amorphous form of InGaZnO4, H atom (neighbours Ga at 1.60 Å (which has 3 O); nearest O at 2.71 and 2.79 Å) at an O vacancy holding one H (charge +1; as H on metal; the missing O was bonded to 1 Ga and 2 Zn; nearest metals Ga at 1.7 Å, Zn at 2.2 Å, Zn at 2.3 Å, Ga at 3.2 Å and Ga at 3.4 Å); r²SCAN (remark: such values missed their lab check, which had only other elements; a learned potential made the glass); quadrupole coupling C_Q of ²H: 0.068 MHz; field-gradient asymmetry η: 0.08